formula & space group & case & functional & remark & result \\
\hline
cubic C & Fd-3m & O-Mg pair ($\mathrm{O_{C}}$–$\mathrm{Mg_{C}}$) & hybrid DFT (HSE06) & another spin is within 0.1 eV & total magnetization for charge state q = +1 3 μB; total magnetization for charge state q = 0 2 μB \\
tetragonal NdMn$_{2}$Si$_{2}$ (001) & I4/mmm & a half-occupied layer of Nd termination above Si & DFT (r2SCAN) & - & outward relaxation of surface Nd atoms relative to the slab center -0.22 Å \\
tetragonal Al$_{2}$SbP (101) & I-42d & a half-occupied layer of Al termination above Sb, from the bulk band edges & r²SCAN+rVV10 & - & ionization potential (IP) 5.3 eV \\
orthorhombic CaPtGe$_{2}$ (010) & Cmcm & CaGe$_{2}$ termination above 2 Pt & DFT (r2SCAN) & - & outward relaxation of surface Ge atoms relative to the slab center -0.15 Å; outward relaxation of surface Ca atoms relative to the slab center 0.00 Å \\
monoclinic FePS & P2$_{1}$/c & F substituting for S ($\mathrm{F_{S}}$), growth conditions most conducive to defect formation & r²SCAN with HSE06 band edges & - & defect formation energy ΔH$_{D}$,q (q = +1, E$_{F}$ = E$_{V}$) 1.81 eV; defect formation energy ΔH$_{D}$,q (q = 0, E$_{F}$ = E$_{V}$) 2.36 eV; defect formation energy ΔH$_{D}$,q (q = -1, E$_{F}$ = E$_{V}$) 3.70 eV \\
monoclinic Hf$_{6}$C$_{5}$ (010) & C2/m & a half-occupied layer of Hf$_{2}$C termination above Hf$_{2}$C$_{2}$ & DFT (r2SCAN) & - & surface formation energy 2.7 J/m2 \\
wurtzite AlAs & - & Eu substituting for Al ($\mathrm{Eu_{Al}}$) & r²SCAN with HSE06 band edges & - & E$_{ZPL}$ (electron capture, initial charge 0) 1.43 eV; Franck-Condon shift d$_{FC}$ for capture of an electron by a center of charge 0 0.14 eV; ⟨ħω⟩ (e⁻ capture, initial q = 0) 30 meV; classical energy barrier to non-radiative electron capture by the defect in charge state 0 2.88 eV; PL band maximum ħω_max for radiative capture of a CBM electron in charge state 0 1.29 eV; 300 K emission peak width (FWHM) for capture of a CBM electron by the 0 charge state 0.21 eV \\
Sb4Se3S3 & Pmc21 & (010) surface, ending in S over Sb, Se, Se and Sb, from the bulk band edges & r²SCAN+rVV10 & - & conduction band minimum below the vacuum level 4.8 eV \\
molybdite (MoO$_{3}$) & - & Sb substituting for Mo ($\mathrm{Sb_{Mo}}$), reservoirs: phases into which the host would decompose & r²SCAN+rVV10 with HSE06 band edges & - & defect formation energy ΔH$_{D}$,q (q = +3, E$_{F}$ = E$_{V}$) -0.02 eV; defect formation energy ΔH$_{D}$,q (q = +2, E$_{F}$ = E$_{V}$) 0.36 eV; defect formation energy ΔH$_{D}$,q (q = +1, E$_{F}$ = E$_{V}$) 1.32 eV; defect formation energy ΔH$_{D}$,q (q = 0, E$_{F}$ = E$_{V}$) 2.39 eV; defect formation energy ΔH$_{D}$,q (q = -1, E$_{F}$ = E$_{V}$) 4.44 eV \\
α-GeTe & - & erbium replacing germanium & r²SCAN+rVV10 with HSE06 band edges & further charges may be stable; 4f levels left out & (0/+) level relative to the valence band maximum 0.72 eV; (0/+) level's depth below the conduction band minimum 0.00 eV \\
hexagonal Mg$_{3}$BN$_{3}$ & P6$_{3}$/mmc & N vacancy ($\mathrm{V_{N}}$), on the 2c lattice site with fractional coordinates 1/3, 2/3, 0.25 & DD-RSH-CAM & further charges may be stable & (+/2+) level relative to the valence band maximum 1.03 eV; (+/2+) level's depth below the conduction band minimum 2.51 eV; (0/+) level relative to the valence band maximum 3.47 eV; (0/+) level's depth below the conduction band minimum 0.07 eV \\
orthorhombic CdGeN$_{2}$ (010) & Pna2$_{1}$ & N termination above CdGe, from the bulk band edges & hybrid DFT (HSE06) & - & ionization potential (IP) 6.6 eV \\